Simulation summary

crystal & symmetry & method & remark & K/G & longitudinal elastic wave velocity (v_l) [km/s] & sound velocity v_T (shear mode) [km/s] & v_m [km/s] & Debye characteristic temperature [K] & lower limit of lattice thermal conductivity [W m⁻¹ K⁻¹] \\
\hline
Y3Ga2Al7 & Cmmm & r2SCAN & metallic, and in good metals electrons carry most of the heat & 1.45 & 6.08 & 3.64 & 4.03 & 444 & 1.0 \\
WNi4Pt4 & I4/mmm & r2SCAN & metallic, and in good metals electrons carry most of the heat & 2.69 & 4.74 & 2.36 & 2.65 & 332 & 0.93 \\